Calculated properties

The etch step (*O)2SiF2 + HF(g) + HF(g) → (*O)SiF3 + *OH + HF(g) (HF breaking the Si-O back bond, with a second HF as the proton's relay; once the site has reacted with 2 HF) on bare α-quartz SiO2(0001), closed by siloxane bridges (1.44 nm² cell) was studied in r2SCAN+rVV10, where its Si-F distance at the transition state (a bond that the reaction forms) equals 1.85 Å, its F-H distance at the transition state (a bond that the reaction forms) equals 1.12 Å, its O-H distance at the transition state (a bond that the reaction forms) equals 1.19 Å, its F-H distance at the TS (shorter of the two bonds cleaved) equals 1.16 angstrom, its F-H bond length at the saddle point, longer of two broken bonds equals 1.17 angstrom and its scissile Si–O bond length in the transition structure equals 1.74 angstrom.